## CHCCCH(a) → CHCCC(a) + H(a) on the Ru(10-15) facet
rev-vdW-DF2 results
transition-state C–H bond length for the bond being broken: 1.56 angstrom
ν_imag of the transition state (magnitude, slab frozen): 833 cm⁻¹
net Bader charge on the adsorbate in the activated complex: -1.06 e
ΔZPE‡ (forward): -0.15 eV

## the reaction MoCp(CO)2(NO)* → Mo(cyclo[CCHCHCHCH])(CO)2(NO)* + H* on Mo(321)
rev-vdW-DF2 results
remark: it probably has a faster way to split
transition-state C–H bond length for the bond being broken: 1.51 angstrom
ν_imag of the transition state (magnitude, slab frozen): 1156 cm⁻¹
net Bader charge on the adsorbate in the activated complex: -3.80 e
ΔZPE‡ (forward): -0.21 eV